Simulation summary

Q: What does r2SCAN meta-GGA give for interstitial Ag in tetragonal PbTiO3 (space group P4mm)?
A: The shortest Ag–O bond length, q = +3 is 1.97 Å and the shortest Ag–O bond length, q = +1 is 2.31 Å.